With r²SCAN+rVV10 shifted to the HSE06 gap, we obtain for C10H14B2Cl4N2O4Pt (P-1) a direct-transition absorption onset at α = 1 × 10⁴ cm⁻¹ of 3.69 eV, a calculated optical absorption onset relative to Eg of 0.13 eV, a direct-transition absorption onset at α = 10 × 10⁴ cm⁻¹ of 4.98 eV, an α_direct at λ = 589 nm of 0.00 per μm and a photovoltaic efficiency limit of a 0.5 μm film from direct optical transitions of 0.6 %. With r²SCAN shifted to the HSE06 gap, we obtain for Ca2Al2SiO7 (P-42_1m) a direct-transition absorption onset at α = 1 × 10⁴ cm⁻¹ of 6.36 eV, a calculated optical absorption onset relative to Eg of 0.27 eV, a direct-transition absorption onset at α = 10 × 10⁴ cm⁻¹ of 7.37 eV, an α_direct at λ = 589 nm of 0.00 per μm and a photovoltaic efficiency limit of a 0.5 μm film from direct optical transitions of 0.0 %. With r²SCAN+rVV10 shifted to the HSE06 gap, we obtain for C8H5NO4 (Pna2_1) a direct-transition absorption onset at α = 1 × 10⁴ cm⁻¹ of 3.95 eV, a calculated optical absorption onset relative to Eg of 0.06 eV, a direct-transition absorption onset at α = 10 × 10⁴ cm⁻¹ of 4.05 eV, an α_direct at λ = 589 nm of 0.00 per μm and a photovoltaic efficiency limit of a 0.5 μm film from direct optical transitions of 0.0 %. Calculations on CsPuO4 (P2_1/c) with r²SCAN shifted to the HSE06 gap yield a direct-transition absorption onset at α = 1 × 10⁴ cm⁻¹ of 3.37 eV, a calculated optical absorption onset relative to Eg of 0.15 eV, a direct-transition absorption onset at α = 10 × 10⁴ cm⁻¹ of 3.62 eV, an α_direct at λ = 589 nm of 0.00 per μm and a photovoltaic efficiency limit of a 0.5 μm film from direct optical transitions of 1.9 %. Calculations on TlBaPuCl6 (P-31c) with r²SCAN+rVV10 shifted to the HSE06 gap yield a direct-transition absorption onset at α = 1 × 10⁴ cm⁻¹ of 5.52 eV, a calculated optical absorption onset relative to Eg of 1.93 eV, a direct-transition absorption onset at α = 10 × 10⁴ cm⁻¹ of 6.07 eV, an α_direct at λ = 589 nm of 0.00 per μm and a photovoltaic efficiency limit of a 0.5 μm film from direct optical transitions of 0.1 %. With r²SCAN shifted to the HSE06 gap, we obtain for Te2SO4F6 (P212121) a direct-transition absorption onset at α = 1 × 10⁴ cm⁻¹ of 5.74 eV, a calculated optical absorption onset relative to Eg of 0.08 eV, a direct-transition absorption onset at α = 10 × 10⁴ cm⁻¹ of 5.81 eV, an α_direct at λ = 589 nm of 0.00 per μm and a photovoltaic efficiency limit of a 0.5 μm film from direct optical transitions of 0.0 %. With r²SCAN shifted to the HSE06 gap, we obtain for Na5Nd4Ge4O16F (I-4) (remark: 4f levels left out) a direct-transition absorption onset at α = 1 × 10⁴ cm⁻¹ of 5.79 eV, a calculated optical absorption onset relative to Eg of 0.17 eV, a direct-transition absorption onset at α = 10 × 10⁴ cm⁻¹ of 6.57 eV, an α_direct at λ = 589 nm of 0.00 per μm and a photovoltaic efficiency limit of a 0.5 μm film from direct optical transitions of 0.0 %. Calculations on Ni3Se4O10Cl2 (C2/m) with r²SCAN+U shifted to the HSE06 gap yield a direct-transition absorption onset at α = 1 × 10⁴ cm⁻¹ of 4.85 eV, a calculated optical absorption onset relative to Eg of 0.31 eV, a direct-transition absorption onset at α = 10 × 10⁴ cm⁻¹ of 5.21 eV, an α_direct at λ = 589 nm of 0.00 per μm and a photovoltaic efficiency limit of a 0.5 μm film from direct optical transitions of 0.0 %. With r²SCAN shifted to the HSE06 gap, we obtain for Li2BaSnS4 (I-42m) a direct-transition absorption onset at α = 1 × 10⁴ cm⁻¹ of 4.09 eV, a calculated optical absorption onset relative to Eg of 0.51 eV, a direct-transition absorption onset at α = 10 × 10⁴ cm⁻¹ of 4.27 eV, an α_direct at λ = 589 nm of 0.00 per μm and a photovoltaic efficiency limit of a 0.5 μm film from direct optical transitions of 0.0 %. Calculations on Er2WO6 (P2/c) with r²SCAN shifted to the HSE06 gap (remark: 4f levels left out) yield a direct-transition absorption onset at α = 1 × 10⁴ cm⁻¹ of 4.85 eV, a calculated optical absorption onset relative to Eg of 0.01 eV, a direct-transition absorption onset at α = 10 × 10⁴ cm⁻¹ of 5.02 eV, an α_direct at λ = 589 nm of 0.00 per μm and a photovoltaic efficiency limit of a 0.5 μm film from direct optical transitions of 0.0 %. With r²SCAN+rVV10 shifted to the HSE06 gap, we obtain for LiZnH3 (P2_1/m) a direct-transition absorption onset at α = 1 × 10⁴ cm⁻¹ of 4.57 eV, a calculated optical absorption onset relative to Eg of 0.03 eV, a direct-transition absorption onset at α = 10 × 10⁴ cm⁻¹ of 5.27 eV, an α_direct at λ = 589 nm of 0.00 per μm and a photovoltaic efficiency limit of a 0.5 μm film from direct optical transitions of 0.0 %. Calculations on C7H6ClN5Zn (P2_1/c) with r²SCAN+rVV10 shifted to the HSE06 gap yield a direct-transition absorption onset at α = 1 × 10⁴ cm⁻¹ of 5.25 eV, a calculated optical absorption onset relative to Eg of 0.03 eV, a direct-transition absorption onset at α = 10 × 10⁴ cm⁻¹ of 5.27 eV, an α_direct at λ = 589 nm of 0.00 per μm and a photovoltaic efficiency limit of a 0.5 μm film from direct optical transitions of 0.0 %.